InNa$_3$As$_2$ (Ibam) | r2SCAN+rVV10 | net magnetic moment μ: 0.00 μB/atom
beta-B$_2$O$_3$ (Cmc2$_1$) | HSE | calculated E$_g$: 10.63 eV; vs experiment: B2O3 (amorphous): optical gap 7.2 eV (UV absorption edge)